Calculated properties

r²SCAN+rVV10 predicts that Ba₂RaSb₂ [No. 164] (remark: the crystal is unstable) has a reaction energy for Sb(s) loss of 2.12 eV per Sb atom.